Simulation summary

r2SCAN with HSE06 band edges predicts that Si on Al's site in Al2CS [I-42d] (in the growth that favours it most) has a formation energy with Fermi level in mid gap of 0.40 eV.
r2SCAN+rVV10 with HSE06 band edges gives a Cl atom occupying a Br lattice site in Nb4CsBr11 [#51] (4j site at (0.09, 0.5, 0.22), most favorable growth conditions for the defect) a formation energy with Fermi level in mid gap of 0.09 eV.